Computed values

Compound	System	Method	Remark	A_iso(⁸⁹Y) [MHz]	A_dip(⁸⁹Y) (A∥ = A_iso + 2A_dip) [MHz]
bixbyite yttrium oxide	Ni dopant on an Y site (Ni_{Y}), charge 0, spin 1/2, on the Y site with 6 O at a mean 2.28 Å, about Ci symmetry, nucleus: Y with 6 O at 2.24 to 2.33 Å, 3.96 Å from the atom with the most spin, mean of 2 alike	HSE06	hardly checked against measurements for such a metal; the isotropic part lacks core polarization	0.68	0.32